Simulation summary

a 5-layer stack of BN in Ab Bc Ca Ac Ba stacking (stacking listed bottom to top, anions in uppercase) was studied in rev-vdW-DF2 with spin-orbit coupling (remark: not checked against measurements), where its valence band maximum at the K point with respect to the top-surface vacuum level equals -5.897 eV, its projected weight of the highest-energy valence band state on layer 1 from the bottom equals 100 %, its projected weight of the highest-energy valence band state on layer 2 from the bottom equals 0.00 %, its projected weight of the highest-energy valence band state on layer 3 from the bottom equals 0.00 %, its projected weight of the highest-energy valence band state on layer 4 from the bottom equals 0.00 % and its projected weight of the highest-energy valence band state on layer 5 from the bottom equals 0.00 %. Within r2SCAN+rVV10, bilayer α-In2Se3 with AcBbA BcCaB stacking (tetrahedral sides facing each other) (vertical pressure Pz = 8 GPa, site labels in bottom-up order, uppercase anions) (remark: not checked against measurements; a layer's own planes slip at some shifts, so it may keep its form only by symmetry; the stacking is a saddle in r2SCAN+rVV10 once the layers' own planes may shear) is found to have a valence band maximum at 0.35 of the way from Γ to M relative to the upper vacuum level of -6.846 eV, a projected weight of the highest-energy valence band state on layer 1 from the bottom of 49 %, a projected weight of the highest-energy valence band state on layer 2 from the bottom of 51 %, a conduction band minimum at Γ relative to the top vacuum level of -5.853 eV, a fraction of the CBM state localized on layer 1 from the bottom of 42 % and a fraction of the CBM state localized on layer 2 from the bottom of 57 %. Within rev-vdW-DF2 with spin-orbit coupling, a 3-layer stack of MoSi2N4 in AbBcBbA CaAbAaC AbBcBbA stacking (stacking listed bottom to top, anions in uppercase) (remark: not checked against measurements) is found to have a Γ-point valence band edge referenced to the upper vacuum level of -5.411 eV, a projected weight of the highest-energy valence band state on layer 1 from the bottom of 6 %, a projected weight of the highest-energy valence band state on layer 2 from the bottom of 88 %, a projected weight of the highest-energy valence band state on layer 3 from the bottom of 6 %, a conduction band edge at K with respect to the vacuum level above the slab of -3.836 eV and a fraction of the CBM state localized on layer 1 from the bottom of 50 %. a 5-layer stack of WSe2 in AbA BaB CbC BaB AbA stacking (stacking listed bottom to top, anions in uppercase) was studied in optB86b-vdW (remark: not checked against measurements), where its valence band edge referenced to the upper vacuum level equals -5.069 eV and its E_CBM w.r.t. the vacuum above the top surface equals -3.992 eV.